First-principles data

| Compound | Symmetry | System | Method | Result |
|---|---|---|---|---|
| V$_{5}$Se$_{8}$ | C2/m, monoclinic | neutral Se antisite on the vanadium site (Se$_{\mathrm{V}}$) (site 1 of 3), 26-atom host supercell | PBEsol+DMFT | largest lasting moment of a d shell in the paramagnet 1.971 μB; largest instantaneous moment of a d shell 2.438 μB |
| Cd$_{2}$Li$_{2}$KCsO$_{4}$ | Cm, monoclinic | - | HSE | shear modulus (Hill average) 17.54 GPa; Young's modulus (Hill average) 47.01 GPa; energy of mixing from CsLiCdO2 and KLiCdO2 in the C2/m structure 10.40 meV/atom; Poisson's ratio (Hill average) 0.340; longitudinal speed of sound in a polycrystal 3.899 km/s; transverse speed of sound in a polycrystal 1.919 km/s |